DFT results

Q: What does HISS give for a-La₂O₃/a-HfO₂ interface with a nearby oxygen vacancy (interface 1, depth 2.3 Å into a-HfO₂, 3 hafnium neighbors) (remark: one site in one model; the same calculation in HSE06 missed its lab check)?
A: The transition level above valence band of amorphous La2O3 (+1/0) is 4.12 eV.

Q: What does TASK give for interstitial H near the interface of amorphous La2O3 on amorphous SiO2 (2.4 Å into the amorphous SiO2 from interface 1, bonded to 1 O at charge +1, bonded to 1 Si at charge -1) (remark: one site in one model; a metastable level in HSE06; the same calculation in HSE06 missed its lab check)?
A: The transition level above valence band of amorphous La2O3 (+1/0) is 3.28 eV.